First-principles data

r²SCAN+rVV10 predicts that an orthorhombic (Pca2_1) ZrO₂(001) ferroelectric capacitor with W(110) electrodes at zero bias (8 cation planes thick, bcc W strained to fit the film, abrupt single-domain model, polarization counted from cubic fluorite, with 1/2 O removed and 1/2 F added for each outermost cation at its top interface, polarized away from the top interface) (remark: not checked against measurements) has a Pz(mid-film structure) − Pz(cubic fluorite) at zero field of 58.9 μC/cm2, an electric displacement field at the center of the film of 60.3 μC/cm2, a through-thickness strain in the middle of the film relative to bulk strained to the same in-plane lattice of -0.3 % and a bulk ⟨Δz⟩ (mean out-of-plane polar cation–anion offset) of 0.29 angstrom.

r²SCAN gives CuI (space group F-43m) (in tension along [110], other stresses relaxed) a length of the most stretched Cu–I bond at 0% tensile strain of 2.604 angstrom, a length of the most stretched Cu–I bond at 1% tensile strain of 2.608 angstrom, a length of the most stretched Cu–I bond at 2.5% tensile strain of 2.615 angstrom, a length of the most stretched Cu–I bond at 5% tensile strain of 2.631 angstrom, a length of the most stretched Cu–I bond at 7.5% tensile strain of 2.652 angstrom and a length of the most stretched Cu–I bond at 10% tensile strain of 2.677 angstrom.

ωB97X-D3(BJ) predicts that gaseous RuH(cymene)Br (cymene: p-cymene) has a dipole moment of 6.65 D.

r²SCAN+rVV10 gives a C atom (in CH3N; bonded to 3 H and N) of the adsorbed product of the step NMe2* → NMe* + CH3* (earlier: NMe2 is adsorbed alone) on pristine rhodium (111) substrate (θ = 1.01 nm⁻²) (remark: the product may have lower forms) a bonded C–H distance of 1.09 angstrom, a bonded C–N distance of 1.45 angstrom and a height h above the top non-H atom of the adsorbate-free slab of 2.7 angstrom.

HSE06 on r²SCAN+rVV10 geometries predicts that polar orthorhombic (Pca21) Hf₀.₅Zr₀.₅O₂ with Eu on 12.5% of the cation sites and compensating vacancies on 3.12% of the O sites (zero external stress, random alloy modelled by one Hf₁₄Zr₁₄Eu₄O₆₂ SQS) (remark: not checked against measurements; 4f levels left out) has a theoretical electronic band gap (counting any defect levels) of 5.26 eV.

HSE06 ΔSCF on r²SCAN geometries gives Al at the Ga position complexed with Be at the Ga position in β-gallium sesquioxide (space group C2/m) (charge -1, on the Ga site with 6 O at 1.94 to 2.07 Å and the Ga site with 4 O at 1.84 to 1.87 Å, atom: O with 1 Be at 1.84 Å, 2 Ga at 1.98 to 2.07 Å and 1 Al at 1.99 Å, 1.8 Å from the defect) (remark: such values missed their lab check) an O 1s BE shift referenced to the same crystallographic site in the pristine host of -1.04 eV and an O 1s core-level binding energy shift relative to the average over O sites in the perfect crystal of -0.94 eV.

TASK predicts that an O vacancy near the interface of amorphous La2O3 on amorphous SiO2 (1.8 Å into the amorphous La2O3 from interface 1, at a site bonded to 4 La) (remark: one site in one model; the glass itself may hold the carrier; the defect moves or rebonds away from this site; not converged with the cell's size; a lower structure may be missing; the same calculation in HSE06 missed its lab check) has an Et − Ev (+2/0), a-La₂O₃ of 4.22 eV.

r²SCAN gives Mn interstitial in a-HfO₂ (for q = +3, averaged over cells with only the lowest-energy site of each counted) (remark: this method missed its lab check; a learned potential made the glass) a dNN of Mn of 1.84 angstrom.

HSE gives Fe at the Hf position in hafnium zirconate (space group Pc) (total magnetic moment 5 μB for q = +1 and 6 μB for q = 0) (remark: the same atoms are lower as another defect; the spin is unsure; such values missed their lab check) a reorganisation energy λ for q = +1, starting at the q = 0 equilibrium geometry of 0.92 eV, a mean number of phonons emitted (Huang–Rhys factor) on relaxing in charge state +1 from the charge 0 geometry of 24, an effective mode energy in charge state +1, one-dimensional +1/0 configuration coordinate of 31 meV, a reorganisation energy λ for q = 0, starting at the q = +1 equilibrium geometry of 1.32 eV, a mean number of phonons emitted (Huang–Rhys factor) on relaxing in charge state 0 from the charge +1 geometry of 37 and an effective mode energy in charge state 0, one-dimensional +1/0 configuration coordinate of 31 meV.

r²SCAN gives Au at the Al position in Al₃YN₄ (space group Cm) (ordered alloy, Wyckoff position 2a, coordinated by 4 N at an average distance of 1.96 Å) (remark: this charge state isn't settled) a shortest Au–N bond length, q = 0 of 2.23 angstrom and a displacement of Au from the lattice site in charge state 0 of 0.25 angstrom.

B3LYP-D4/C-PCM predicts that the second transition state in the aqueous cleavage of the Si-N bond of Si(NH2)2-NH in the ring Si(NH2)2NH(SiH2NH)3 (a cluster model of silicon nitride) by H3PO4 (3 further explicit waters, etchant at 1 mol/L, associative path; at this point: H transfer) has a length of the Si–N bond to the leaving group of 1.812 angstrom and an imaginary frequency magnitude of 847 cm⁻¹.

HSE06-D3(BJ)//r²SCAN+rVV10 predicts that the reaction SiH3Cl(g) → SiH3* + Cl* (dissociative adsorption; SiH3 goes to the Ge atom and Cl to the Sn atom) at the two atoms of one dimer (bare Ge and bare Sn) on hydrogen-passivated (2×1) reconstruction of the germanium (001) surface, outside the reaction site (surface cell area 2.56 nm²) (remark: r2SCAN+rVV10 missed its lab check on barriers; a lower path may exist) has an energy barrier measured from the adsorbed state of 0.73 eV, a saddle-point energy relative to the separated reactants of 0.10 eV, an activation energy of the reverse reaction of 1.70 eV and an overall kinetic barrier (largest cumulative energy climb between any state and a later one) of 0.73 eV.

harmonic transition-state theory on RPBE//rev-vdW-DF2 predicts that the reaction SiHCl₃* → SiHCl₂* + Cl* on Si-terminated NbSi₂(101̄2) precovered with 7.8 CH₃ per nm² (1.53 nm² surface supercell) (remark: the surface itself rearranges; the barrier may be too high, as the path starts above the reactants' lowest state; the layer rearranges into a higher form than its reference, and a lower one may exist; may include a further rebuilding of the surface; the barrier may be too low, as DFT didn't follow the whole path; the reactant is unbound in this method, so this means little) has a lg(k_fwd/s⁻¹) at 200 °C of -18.2, a lg(k_fwd/s⁻¹) at 300 °C of -12.8 and a lg(k_fwd/s⁻¹) at 400 °C of -9.0.

RPBE//r²SCAN+rVV10 predicts that the reaction CoCl2* + CO(g) → CoCl2(CO)* at a top Co atom (originally bonded to 5 O) on bare (100) facet of CoO (surface unit cell of 1.42 nm²) (remark: not checked against measurements; a state may be metastable; another spin state is close in energy; its electronic state is in doubt) has an energy of reaction for ligand uptake of -0.92 eV.

r²SCAN ΔSCF on r²SCAN+rVV10 geometries gives a surface Ti atom (bonded to 5 N, and to C of the adsorbate; 0.1 Å above the adsorbate-free surface's top heavy atom) beside the adsorbed product of the step AlMe2(OiPr) → AlMe(OiPr)* + Me* on clean TiN(100) slab (θ = 0.86 nm⁻²) (remark: its lab check passed, but had no case like this; the program warned about the relaxation's electronic state; its calibration, in a metal, may not carry over; the product may have lower forms) a Ti 2p3/2 binding energy (referenced to the Fermi level, calibrated to one measured line) of 455.05 eV.

HSE06 + one-dimensional multiphonon theory gives Pb at the Mg position in magnesium monoxide (total magnetic moment 1 μB for q = +1 and 0 μB for q = 0) (remark: other routes probably dominate; such values missed their lab check badly, and real capture can be far faster) a direct multiphonon-emission cross section for conduction-band electron capture at 300 K, q = +1 of 2.2e-19 cm², a direct multiphonon-emission cross section for conduction-band electron capture at 150 K, q = +1 of 2.2e-19 cm², a direct multiphonon-emission cross section for conduction-band electron capture at 450 K, q = +1 of 5.8e-19 cm², an electron capture coefficient Cn at 300 K by direct multiphonon capture, initial charge state +1 of 4.3e-12 cm³/s, a thermal activation energy of σn near 300 K, electron capture at q = +1 of 0.04 eV and a σp(T = 300 K) for direct multiphonon capture of a hole at a defect of charge 0 of 2.7e-24 cm².

PBE0-D3(BJ)/SMD//B3LYP-D4 with no outer waters and a literature proton hydration energy predicts that the aqueous equilibrium [Ce(C4H4O6)(H2O)6]²⁺ ⇌ [Ce(C4H4O6)(OH)(H2O)4]⁺ + H2O + H⁺ (ligand, in any protonation state: L-tartrate) (remark: the same calculation in ωB97M-V/SMD missed its lab check; the method's mean absolute error on like measurements is 4.1 log units) has an acid ionization constant (pK_a) at 25 °C of -0.7.

r²SCAN on r²SCAN+rVV10 geometries gives the reaction Si-H + HBr → Si-Br + H2 of one molecule with one Si-H bond in silicon-rich hydrogenated amorphous silicon nitride (SiN:H) with 13% H (modelled as Si52N56H16) (at one 1.48 Å bond picked for a low transition state, with the attacked Si bonded to 1 H and 3 N, and the leaving H to 1 Si) (remark: barely checked against measurements; the glass is a bond-switching model; probably about 0.2 eV too low, to judge by coupled cluster on molecules) a transition-state energy relative to the gas-phase molecule and pristine glass of 0.99 eV and an activation energy relative to the molecule's lowest-energy state next to the bond of 1.05 eV.

HSE06 on r²SCAN geometries predicts that an O atom (neighbours Zn at 1.95 Å (which has 4 O), Zn at 1.98 Å (3 O), Ga at 2.00 Å (4 O), Zn at 2.10 Å (4 O); 2.28 Å from the defect) at an O vacancy (charge 0; the missing O was bonded to 2 Ga and 2 Zn; nearest metals Ga at 1.5 Å, Zn at 1.5 Å, Ga at 1.9 Å, Zn at 2.9 Å and Ga at 3.5 Å) in amorphous Ga-Zn oxide (Ga:Zn = 1:2) (remark: such values missed their lab check; a learned potential made the glass) has an oxygen-17 quadrupolar coupling C_Q of -4.04 MHz and an electric-field-gradient (EFG) asymmetry η of 0.21.

DLPNO-CCSD(T)/CBS//B3LYP-D4 plus ωB97M-V/SMD solvation predicts that the aqueous reaction CH3C(O)OOH + H10Si5 (SMILES [SiH2]1[SiH2][SiH2][SiH2][SiH2]1) → CH3COOH + H10OSi5 (SMILES O1[SiH2][SiH2][SiH2][SiH2][SiH2]1) (solutes in molecular (undissociated) form, 1 M in pure water, implicit solvation only) (remark: checked against only a few measurements) has a free-energy change ΔG from reactants to products at 25 °C of -495.0 kJ mol⁻¹.

HSE06 on r²SCAN geometries gives an O atom (neighbours Ga at 1.96 Å (which has 4 O), Zn at 1.97 Å (4 O), Zn at 2.14 Å (4 O), Zn at 2.14 Å (4 O); 1.78 Å from the defect) at an O vacancy (charge +2; the missing O was bonded to 1 Ga and 3 Zn; nearest metals Ga at 1.8 Å, Zn at 2.0 Å, Zn at 2.3 Å, Zn at 2.5 Å and Ga at 2.9 Å) in amorphous In-Ga-Zn oxide (In:Ga:Zn = 1:1:4) (remark: such values missed their lab check; a learned potential made the glass) an oxygen-17 quadrupolar coupling C_Q of -4.30 MHz and an electric-field-gradient (EFG) asymmetry η of 0.63.

harmonic transition-state theory on rev-vdW-DF2 gives the reaction Ir(CH2CHCHCH2)(Cp)* → Ir(cyclo[CCHCHCHCH])(CH2CHCHCH2)* + H* on Ir(211) precovered with 7.7 NH per nm² (1.82 nm² cell) (remark: this method missed its lab check on clean surfaces' barriers; any barrier to entering the layer is left out; may be too fast, as any rise to the separated fragments isn't counted) a log10 of the unblocked reaction probability per gas-surface encounter at 300 °C (no blocking by the layer) of 0.0.

HSE predicts that S on Si's site with added H near the interface of SiO2 on Si0.75Ge0.25(001) strained to Si (d_int = 3.9 Å (in Si₀.₇₅Ge₀.₂₅, from interface #1)) (remark: one site in one model; this method missed its lab check) has an A_iso(73Ge) of the atom with the highest spin population, q = 0 of -207.9 MHz.

r²SCAN gives polar orthorhombic (Pca21) HfO₂ with Mg on 6.25% of the cation sites and compensating vacancies on 3.12% of the O sites ((111) film, -2% biaxial strain, one Hf₃₀Mg₂O₆₂ SQS, lowest-barrier unconstrained switching path found, 32 f.u.) (remark: not checked against measurements) an energy barrier to polarisation reversal, ΔEb of 18.9 meV per formula unit.

HISS gives interstitial F in a non-crystalline In-Ga-Zn mixed oxide (In:Ga:Zn = 3:1:2 by moles of metal) (site where it relaxes to a fluoride ion in the -1 charge state, d(F–In) = 2.27, 2.28, 2.44 Å, EF = EC, μ_F = ½E(F₂)) (remark: a learned potential made the glass; not checked against measurements; one site in one model; includes a lasting rearrangement of the glass) an E^f (q = -1) of -3.40 eV.

PBE0-D3(BJ)//ωB97X-D3(BJ) predicts that the gas-phase dissociative electron attachment e⁻ + VCl3(OtBu) → VCl2(OtBu)⁻ + Cl (remark: not checked against measurements) has a thermochemical onset at 0 K of 1.14 eV.

HSE06 + one-dimensional multiphonon theory predicts that Mg at the Ti position in anatase (titanium(IV) oxide) (total magnetic moment 2 μB for q = +2 and 1 μB for q = +1) (remark: the same atoms are lower as another defect; the carrier changes its orbital on the way; from an extrapolated curve; other routes probably dominate; such values missed their lab check badly, and real capture can be far faster) has a direct multiphonon-emission cross section for conduction-band electron capture at 300 K, q = +2 of 9.8e-22 cm², a direct multiphonon-emission cross section for conduction-band electron capture at 150 K, q = +2 of 2.5e-22 cm², a direct multiphonon-emission cross section for conduction-band electron capture at 450 K, q = +2 of 4.7e-21 cm², an electron capture coefficient Cn at 300 K by direct multiphonon capture, initial charge state +2 of 1.2e-14 cm³/s and a thermal activation energy of σn near 300 K, electron capture at q = +2 of 0.09 eV.

r²SCAN+rVV10 predicts that a neutral Sb atom on As's site in (2×2) reconstruction of clean InAs(111)B (surface cell area 1.92 nm²) (remark: this method missed its lab check) has a ΔE_seg from layer 5 to an adatom position (negative values favour segregation) of -0.43 eV, an E_seg (atomic layer 5 → adatom-bearing site in layer 1, negative = favorable) of -0.11 eV, a segregation energy to a threefold site of the outermost atomic layer from the fifth (negative values favor segregation) of -0.23 eV and an E_seg (atomic layer 5 → 3, negative if favorable) of -0.03 eV.

binary-encounter-Bethe (BEB) theory on G0W0 levels//ωB97X-D3(BJ) gives gaseous GaCl2I (name: dichloroiodogallium) (remark: not checked against measurements) a total electron impact ionisation cross-section at 100 eV of 13.5 Å², a total electron impact ionisation cross-section at 200 eV of 10.5 Å², a total electron impact ionisation cross-section at 500 eV of 6.20 Å² and a total electron impact ionisation cross-section at 1000 eV of 3.81 Å².

r²SCAN+rVV10 gives a rearranged form of bare β-Si3N4(0001), after adsorbing 5.3 H per nm² (1.50 nm² cell) (remark: a rebuilt layer, which a real surface needn't reach) a change in vacuum level on surface modification, aligned to the potential in the slab interior of -1.00 eV.

ωB97M-V/SMD//B3LYP-D4 gives the aqueous reaction Si(OH)3(OC(O)(CH3)) + HF → CH3COOH + SiF(OH)3 (undissociated molecules at 1 mol/L in pure water, no explicit solvent) (remark: checked against only a few measurements; the continuum hydrates HF too weakly) a free-energy change ΔG from reactants to products at 25 °C of -57.5 kJ mol⁻¹ and an electronic energy difference ΔEel (products minus reactants) of -50.1 kJ mol⁻¹.

RPBE//r²SCAN+rVV10 gives the etch step PF3(g) → F (on 2 Mo) + PF2 (near the surface, with no covalent bond to it) (PF3 breaking its P-F bond) on monolayer MoS2, with one top S in 16 missing (1.40 nm² cell) (remark: not checked against measurements) an E_ads = E(surface + reactant) − E(surface) − E(reactant) of 0.12 eV and a ΔE (separated reactants → product) of 1.82 eV.